According to hybrid DFT (HSE06), a vacancy of Sn beside an adatom of H in free-standing monolayer 1T-SnS2 has a stable defect charge q (EF = midgap) of 1 e, a highest stable charge state of 1 e and a lower limit of the stable charge-state range of -1 e.
At the DD-r2SCAN + one-dimensional multiphonon theory with HSE06 coupling level, a Li dopant on a Ga site complexed with a Zn dopant on a Ga site in GaN (spin magnetic moments of 1 and 2 μB in charge states 0 and -1, respectively, metastable in charge state -1) (remark: from an extrapolated curve; such values missed their lab check badly, and real capture can be far faster) shows a direct NMP electron capture cross section, 300 K, charge state 0 of 2.8e-14 cm².
According to LAK on r2SCAN geometries, an O atom (bonded to 2 In and 1 Ga; 2.55 Å from the defect) at an O vacancy holding one H (charge -1; as H on metal; the missing O was bonded to 2 In and 1 Ga; nearest metals In at 1.8 Å, In at 1.8 Å, Ga at 2.1 Å, In at 3.1 Å and Ga at 3.2 Å) in amorphous In-Ga-Zn-O (In:Ga:Zn = 4:2:3) (remark: such values missed their lab check; a learned potential made the glass; it may ionize in a larger cell; metals trap two of the electrons, and in HSE06 such forms are almost never as stable as charge +1) has a ¹⁷O quadrupole coupling constant (C_Q) of 3.76 MHz.
At the HSE06 on r2SCAN geometries level, F-43m 3C-SiC with O impurities filling 6.25% of the Si sites (N_O = 3.0×10²¹ cm⁻³) (periodic dopants (q = 0, site sym. mm2), undoped r2SCAN cell, w/o SOC) (remark: not checked against measurements; one dopant per cell can't show mixed charge states) shows a host-band free-carrier count per dopant of 0.00.
At the DFT (r2SCAN) level, Cd migration by the vacancy mechanism in RuAl (Pm-3m) (on Al's site, paired with a vacancy of Al) (remark: a structure wasn't relaxed in its final electronic state; in the lowest pair an atom of Ru has filled the Al vacancy and left its own site empty) shows a net atomic charge of Cd from Bader analysis, lowest-energy state of 0.14 e, a magnetic moment of the cadmium atom in the minimum-energy configuration of 0 μ_B, a defect-induced volume change upon relaxation, lowest-energy state of 4.6 Å³, a nearest cadmium-ruthenium separation in the lowest-energy state of 2.62 Å and a nearest cadmium-aluminum separation in the lowest-energy state of 2.89 Å.
At the PBEsol on r2SCAN geometries level, In on Si's site in MoSi2 (I4/mmm) (remark: not checked against measurements; may not be converged with the cell's size) shows a dissolution energy of In with elemental bulk In and Si as reference states of 2.36 eV.
According to r2SCAN+rVV10, HfO2 (polar orthorhombic Pca2₁) doped with Sc on 6.25% of the cation sublattice and charge-balanced by vacancies on 1.56% of O sites (film orientation (111), biaxial strain +2%, one Hf30Sc2O63 SQS, switching path: uniform, via Pbcm, oxygen through the cation planes) (remark: not checked against measurements) has a ferroelectric switching barrier of 176.7 meV per formula unit, an E_reversed − E_initial (dopants fixed in place) of -3.6 meV per formula unit, a switched charge density along c divided by two (Ps) of 70.6 μC/cm2 and a projection of the spontaneous electric polarisation onto the film normal of 40.1 μC/cm2.
According to HSE06 ΔSCF on r2SCAN geometries, a Ga atom (neighbours O at 1.82, 1.83, 1.84 and 1.97 Å; nearest metal Ga at 3.07 Å; 2.31 Å from the defect) at interstitial H (charge +1; as a hydroxyl; nearest metals Ga at 2.3 Å, In at 2.6 Å, In at 2.6 Å, Ga at 2.7 Å and Ga at 2.7 Å) in amorphous In-Ga oxide (In:Ga = 1:2) (remark: not checked against measurements; a learned potential made the glass; without the cell's charged background, about 0.2 eV higher per unit of positive charge) has a Ga 2p BE shift vs. mean Ga BE of the defect-free film of 0.15 eV.
According to binary-encounter-Bethe (BEB) theory on G0W0 levels//ωB97X-D3(BJ), gaseous ZrCl3(SMe) (name: trichloro(methanethiolato)zirconium) (remark: not checked against measurements) has a σ_ion (total, electron impact, 100 eV) of 20.2 Å², a σ_ion (total, electron impact, 200 eV) of 15.6 Å², a σ_ion (total, electron impact, 500 eV) of 8.90 Å² and a σ_ion (total, electron impact, 1000 eV) of 5.34 Å².
According to HSE06 on r2SCAN geometries, an O atom (of a hydroxyl; neighbours Ga at 1.89 Å (which has 4 O), Ga at 1.97 Å (5 O); H at 0.984 Å; 0.98 Å from the defect) at interstitial H (charge +1; as a hydroxyl; nearest metals Ga at 2.3 Å, Ga at 2.4 Å, In at 2.8 Å, Ga at 2.9 Å and In at 3.0 Å) in amorphous In-Ga-Zn-O (In:Ga:Zn = 1:2:1) (remark: such values missed their lab check; a learned potential made the glass; includes a lasting rearrangement of the glass) has a ¹⁷O quadrupole coupling constant (C_Q) of 8.08 MHz and an asymmetry parameter of the nuclear quadrupole interaction of 0.31.
According to hybrid DFT (HSE06), interstitial carbon near the 4H-SiC(0001)/Al2O3 interface (0.7 Å into the amorphous Al2O3 from interface 1, the Si face, (0001), of 4H-SiC against Al2O3, bonded to 1 C + 3 Si at charge +2, bonded to 4 Si at charge -2) (remark: one site in one model; the defect moves or rebonds away from this site) has a net spin magnetic moment in charge state -2 of 0.00 μ_B, a distance from the C atom to its nearest bonded neighbor, Si, in the -2 charge state of 1.874 Å and an IAO atomic charge of C for the defect in charge state -2 of -1.09 e.
According to DD-r2SCAN, a C dopant on an O site complexed with the O vacancy in quartz (SiO2) (No. 154) (μ_tot(q = +2) = 0 μB, μ_tot(q = +1) = 1 μB) (remark: an unsure charge correction; such barriers missed their lab check, and real ones can be far lower) has a height of the crossing point above the initial-state minimum in the configuration coordinate diagram, hole capture at q = +1 of 0.43 eV and a Marcus barrier height for hole trapping at the defect with charge +1 of 0.28 eV.
According to rev-vdW-DF2, NH2 on Me-amd-precovered Ru(0001) (3.1 Me-amd/nm²) (1.59 nm² cell, Me-amd: N,N'-dimethylacetamidinate) has a shortest N-Ru distance (adsorbate N, surface Ru) of 2.12 Å and a longest N-H bond length in the adsorbate of 1.03 Å.
At the PBEsol ΔSCF on r2SCAN geometries level, a Se dopant on a C site in 4H-SiC (No. 186) (4H polytype, charge 0, on the C site with 4 Si at 1.88 to 1.90 Å, atom: C with 4 Si at 1.84 to 1.90 Å, 3.2 Å from the defect) (remark: such values missed their lab check) shows a carbon 1s core-electron binding energy minus its value at the same site in the defect-free lattice of 0.26 eV and a C 1s core-level shift with respect to the site-averaged pristine bulk value of 0.24 eV.
At the optB88-vdW//rev-vdW-DF2 level, the decomposition of surface-bound SiF3I to surface-bound SiF3 and I on Si-terminated ZrSi2(021) (c < a < b) (remark: the same calculation in rev-vdW-DF2 missed its lab check; the saddle is mainly another motion than the bond's breaking) shows a reaction barrier measured from the adsorbed reactant of 0.11 eV and an ETS relative to the gas-phase reactant of -0.35 eV.
According to hybrid DFT (HSE06), a V_O–H complex near the a-Al2O3/β-Ga2O3(-201) interface (within non-crystalline Al2O3, 3.1 Å from interface no. 1) (remark: one site in one model; a lower structure may be missing; the passivant doesn't stay bonded at the defect; includes a wider rearrangement of the stack; its depth differs with its charge; not checked against measurements) has a binding energy (positive if bound) relative to interstitial H 5.3 Å into the amorphous Al2O3 (Fermi level at the VBM of β-Ga2O3) of -0.97 eV and a binding energy (positive if bound) relative to interstitial H 5.3 Å into the amorphous Al2O3 (Fermi level at mid-gap of β-Ga2O3) of -0.97 eV.
According to r2SCAN+rVV10//rev-vdW-DF2, decomposition of surface-bound cyclo[CH(SiCl)CHCHCHCH] to surface cyclopentadienyl and surface SiCl on Ti5Si3(0001) terminated by both Si and Ti (remark: not checked against measurements; run without spin, with rev-vdW-DF2's change with spin added; the program warned about an electronic state) has a reaction energy with each species adsorbed separately of -0.88 eV.
According to hybrid DFT (HSE06), Si on Ga's site next to interstitial H in zinc-blende GaAs (F-43m) (charge +1, spin 1/2, about C3v symmetry, nucleus: Ga with 4 As at 2.44 to 2.46 Å, 6.8 Å from the atom with the most spin, mean of 3 alike) (remark: this charge is never the stable one; the isotropic part lacks core polarization) has an isotropic hf interaction constant a of ⁶⁹Ga of 26.7 MHz and a ⁶⁹Ga anisotropic hyperfine parameter b (A∥ = a + 2b) of 1.65 MHz.
At the ωB97X-D3(BJ) level, the reactant complex (RC) of the protolysis RuF5(g) + CH3OH(g) → Ru(CH3O)F4(g) + HF(g) (quartet spin state) shows a ruthenium–fluorine distance for the bond that the reaction cleaves of 1.85 Å, a Mayer bond order of the reaction's scissile Ru–F bond of 0.83, a hydrogen–oxygen distance for the bond that the reaction cleaves of 0.97 Å, a Mayer bond order of the reaction's scissile H–O bond of 0.93, a Ru–O distance (bond formed in the reaction) of 2.09 Å and a Mayer bond order (MBO) of the Ru–O bond created during the reaction of 0.46.
At the PBEsol + harmonic transition-state theory on rescaled r2SCAN geometries and vibrations level, C hopping between interstitial positions in WN (No. 221) (C displaces a lattice N atom and takes its site en route, CH4 and H2 partial pressures of 1 bar each, dilute-solution approximation, compound formation neglected) (remark: not checked against measurements; a lower path may have been missed; reaching this path from the most stable site may cost more) shows a log₁₀[Φ/(atoms m⁻¹ s⁻¹)] at 100 °C of -61.5 and a log₁₀[Φ/(atoms m⁻¹ s⁻¹)] at 400 °C of -21.5.
According to CCSD(T)//ωB97X-D3(BJ), the abstraction reaction GeCl2 + SiCl3 → GeCl + SiCl4 in the gas phase has a H(products) − H(reactants) at 298 K of -56.1 kJ/mol.
According to transition-state theory on rev-vdW-DF2//r2SCAN+rVV10, the reaction O-H* + GaBr3 → O-GaBr2* + HBr (first ligand exchange) on hydroxylated (010) surface of β-Ga2O3 with terminal and bridging OH densities of 5.8 and 5.8 nm⁻², respectively (1.37 nm² supercell) (remark: r2SCAN+rVV10 missed its lab check on barriers; a lower path may exist; the products lie above the transition state; the saddle may be that of another motion; this method's largest rise lies between other states) has a log10[k(100 °C)/s⁻¹], starting from an intermediate of 4.1, a log10[k(200 °C)/s⁻¹], starting from an intermediate of 6.2, a log10[k(300 °C)/s⁻¹], starting from an intermediate of 7.6 and a log10[k(400 °C)/s⁻¹], starting from an intermediate of 8.6.
According to hybrid DFT (HSE06), a substitutional Bi impurity complexed with a substitutional Te impurity in Si (charge 0, spin 1/2, about C3v symmetry, nucleus: Si with 4 Si at 2.36 Å, 4.48 Å from the atom with the most spin, mean of 3 alike, the higher in isotropic coupling's size of 2 such) (remark: probably depends on the cell's size; the isotropic part lacks core polarization) has an isotropic HFCC of ²⁹Si of -21.3 MHz and a silicon-29 dipolar hyperfine coupling constant (A∥ − A_iso)/2 of 0.14 MHz.
According to RPBE, self-diffusion along the (210)[001] Σ5 symmetric tilt grain boundary of fcc Au (remark: the same calculation in r2SCAN missed its lab check) has an energy barrier for gold-vacancy migration parallel to [001] of 0.23 eV and an energy barrier for gold-vacancy migration parallel to [1-20] of 0.25 eV.
At the DFT (r2SCAN) level, N replacing O near the interface of SiO2 on the polar GaN surfaces (interface 2, GaN (000-1) (N face)/amorphous SiO2, d = 6.0 Å into the SiO2, site bonded to 2 Si atoms) (remark: one site in one model; includes a wider rearrangement of the stack; not converged with the cell's size; the same calculation in HSE06 missed its lab check) shows a disproportionation energy U_eff for 2 D^q → D^(q+1) + D^(q−1), q = +1 of -1.35 eV.
According to DFT (r2SCAN), an O atom (bonded to 1 Ga and 3 Zn; to 2 Ga and 1 Zn without the defect; 3.41 Å from the defect) at interstitial H (charge +1; as a hydroxyl; nearest metals Ga at 2.3 Å, Zn at 2.4 Å, Zn at 2.4 Å, Ga at 2.7 Å and Zn at 2.7 Å) in amorphous In-Ga-Zn-O (In:Ga:Zn = 1:3:2) (remark: such values missed their lab check; a learned potential made the glass; the sign means little, as η is near 1) has a ¹⁷O quadrupole coupling constant (C_Q) of 2.11 MHz and an asymmetry parameter of the nuclear quadrupole interaction of 0.95.
According to rev-vdW-DF2, an ordered monolayer of the amine C4H11N (R-NH2 → RNH2*, R = butyl) on bare Cu(110) surface (2-molecule cell, 4.46 molecules/nm²) (remark: not checked against measurements; a thicker slab binds a little more weakly) has an energy change per molecule on reaction of the gas with the uncoated surface (negative if energy is released) of -1.04 eV and an energy change per unit area on reaction of the gas with the uncoated surface (negative if energy is released) of -4.6 eV/nm².
According to r2SCAN+rVV10, the O interstitial near the amorphous HfO2/monolayer MoS2 interface (0.0 Å into the monolayer MoS2 from interface 2, bonded to 1 Hf + 1 S at charge 0, bonded to 1 Hf + 1 S at charge -2) (remark: one site in one model; includes a wider rearrangement of the stack; not converged with the cell's size; the same calculation in HSE06 missed its lab check) has a defect level (0/-2) above the valence band edge of monolayer MoS2 of 1.65 eV.
According to binary-encounter-Bethe (BEB) theory on G0W0 levels//ωB97X-D3(BJ), gaseous Hf(NEtMe) (name: (ethylmethylamido)hafnium) (remark: not checked against measurements) has a σ_ion (total, electron impact, 8 eV) of 1.50 Å², a σ_ion (total, electron impact, 10 eV) of 3.23 Å², a σ_ion (total, electron impact, 12 eV) of 4.77 Å², a σ_ion (total, electron impact, 15 eV) of 7.04 Å², a σ_ion (total, electron impact, 20 eV) of 10.8 Å² and a σ_ion (total, electron impact, 30 eV) of 15.5 Å².
At the DFT (r2SCAN) level, Rh solute at the CSL-matched Cu(111)‖Ru(0001) interface (0.72 nm² of interface per solute atom, supercell with 13:12 surface cells, rotation angle 16.1°, in-plane strains in Ru of -2.7% and -2.7%) (remark: this method missed its lab check; an idealized interface, with no sites tried inside the Ru; the conductor would break within itself first) shows a Rice-Wang change in cleavage work per impurity atom (negative when embrittling), impurity left on the Cu side of the cleaved interface of 0.14 eV and a Δ(2γ_int), solute on the Cu fracture surface of 0.03 J m-2.
At the LAK on r2SCAN geometries level, an O atom (bonded to 3 In and 1 Ga; 2.66 Å from the defect) at an O vacancy (charge +2; the missing O was bonded to 2 In and 2 Ga; nearest metals Ga at 2.4 Å, In at 2.5 Å, Ga at 2.6 Å, In at 2.9 Å and In at 3.6 Å) in amorphous In-Ga-Zn-O (In:Ga:Zn = 2:3:1) (remark: such values missed their lab check; a learned potential made the glass) shows a ¹⁷O quadrupole coupling constant (C_Q) of -1.65 MHz.
According to HSE06 on r2SCAN geometries, an O atom (bonded to 4 In; 3.02 Å from the defect) at interstitial H (charge -1; as H on metal; nearest metals In at 1.7 Å, Zn at 2.2 Å, Ga at 3.0 Å, In at 3.1 Å and In at 3.5 Å) in amorphous In-Ga-Zn oxide (In:Ga:Zn = 10:1:1) (remark: such values missed their lab check; a learned potential made the glass; usually not the lowest form at this charge; includes a lasting rearrangement of the glass) has a ¹⁷O quadrupole coupling constant (C_Q) of -3.34 MHz.